Simulation summary

crystal  space group  case  functional  remark  result
PbGeTe4  I422  +1% biaxial strain in the (001) plane, other dimensions held  LDA  -  D(E) averaged from about 0.2 eV below to about 0.2 eV above E_F 0.228 states/eV per atom; strain-induced change in total energy 2.234 meV atom⁻¹; average in-plane normal stress (+ tensile, − compressive) 1.222 GPa
Al₆CuAg  P4/mmm, no. 123  -  HSE06  -  D(E) averaged from about 0.2 eV below to about 0.2 eV above E_F 0.309 states/eV per atom
NiCu2Al  P4/mmm  -  r²SCAN+rVV10  -  D(E) averaged from about 0.2 eV below to about 0.2 eV above E_F 0.443 states/eV per atom; average band velocity magnitude at E_F 5.802 10⁵ m/s
GaSc₃C  P6₃/mmc, no. 194  -  r2SCAN  -  D(E) averaged from about 0.2 eV below to about 0.2 eV above E_F 0.236 states/eV per atom
SnPdAu  P4/nmm, no. 129  cell parameters taken from AuInSn  vdW-DF-C09  doubtful: a control may not isolate what it is meant to, or may not be quite as described  D(E) averaged from about 0.2 eV below to about 0.2 eV above E_F 0.610 states/eV per atom
GaMo₂C MAX phase  -  +2% strain applied along the [11̄00] axis  r2SCAN  -  D(E) averaged from about 0.2 eV below to about 0.2 eV above E_F 0.546 states/eV per atom; strain-induced change in total energy 3.299 meV atom⁻¹; tension-positive uniaxial stress 3.964 GPa
Hf2NbTe2  I4/mmm  -  LDA  -  D(E) averaged from about 0.2 eV below to about 0.2 eV above E_F 0.463 states/eV per atom
AgCuAl2  Cm  -  WC  -  D(E) averaged from about 0.2 eV below to about 0.2 eV above E_F 0.328 states/eV per atom; average band velocity magnitude at E_F 9.219 10⁵ m/s